Computed values

With r²SCAN+rVV10, we obtain for cubic TiN(100)/tetragonal BaTiO$_3$(100) (remark: this method failed a lab check: work of separation) a work of separation of 1.66 J/m².

With r²SCAN+rVV10, we obtain for Pm-3m BaSnO3(100) on F-43m CdSe(110) a work of separation of 1.00 J/m², a shortest distance across of 2.28 Å and an interface dipole of -1.10 eV.

Calculations on Cmc21 Si2N2O(110) on P-43m Cu3VS4(110) with r²SCAN+rVV10 yield a work of separation of 1.00 J/m², a shortest distance across of 1.85 Å and an interface dipole of 1.27 eV.

With r²SCAN+rVV10, we obtain for tetragonal NbAs(103)/cubic Mg$_2$Si(111) (remark: this method failed a lab check: work of separation) a work of separation of 1.05 J/m².

Calculations on tetragonal PbBrF(001)/InSe(0001) [P6$_3$/mmc] with r²SCAN+rVV10 yield a work of separation of 0.184 J/m², a shortest distance across of 3.60 Å and an interface dipole of -0.0225 eV.

With r²SCAN+rVV10, we obtain for orthorhombic In$_4$Se$_3$(010)/cubic BaSnO$_3$(100) a work of separation of 0.620 J/m², a shortest distance across of 2.24 Å and an interface dipole of 1.13 eV.

With r²SCAN+rVV10, we obtain for I4/mmm In(101) on Pm-3m YB6(111) a work of separation of 0.983 J/m², a shortest distance across of 2.56 Å and a contact potential of -0.252 eV.

Calculations on cubic Au(111)/monoclinic BiVO$_4$(110) with r²SCAN+rVV10 (remark: this method failed a lab check: work of separation) yield a work of separation of 0.620 J/m².

Calculations on SiC(110) [F$\bar{4}$3m]/cubic Mg$_3$NF$_3$(100) with r²SCAN+rVV10 yield a work of separation of 1.87 J/m², a shortest distance across of 1.87 Å and an interface dipole of 2.49 eV.

Calculations on monoclinic Ir$_4$Si$_5$(100)/hexagonal Mg(10$\bar{1}$0), fit 4 with r²SCAN+rVV10 yield a work of separation of 2.26 J/m², a shortest distance across of 2.57 Å and a contact potential of 1.08 eV.

With r²SCAN+rVV10, we obtain for hexagonal MoSe$_2$(0001)/rhombohedral Bi$_2$Te$_2$Se(0001) a work of separation of 0.272 J/m², a shortest distance across of 3.63 Å and an interface dipole of 0.0430 eV.

With r²SCAN+rVV10, we obtain for hexagonal BN(0001)/rhombohedral KErTe$_2$(0001), fit 2 a work of separation of 0.205 J/m², a shortest distance across of 3.29 Å and an interface dipole of 0.0696 eV.

With r²SCAN+rVV10, we obtain for cubic Cs$_2$PbCl$_6$(111)/hexagonal InN(0001)A a work of separation of 1.47 J/m² and a shortest distance across of 1.75 Å.

Calculations on orthorhombic InSbS$_3$(001)/rhombohedral GeSb$_2$Te$_4$(0001) with r²SCAN+rVV10 yield a work of separation of 0.221 J/m², a shortest distance across of 3.45 Å and an interface dipole of 0.0999 eV.

With r²SCAN+rVV10, we obtain for orthorhombic CaNb$_2$O$_4$(100)/cubic Xe(100) a work of separation of 0.210 J/m², a shortest distance across of 3.10 Å and an interface dipole of 0.964 eV.

With r²SCAN+rVV10, we obtain for P42/mnm MoO2(100) on Cmc21 Zn2PN3(100) (remark: this method failed a lab check: work of separation) a work of separation of 0.851 J/m².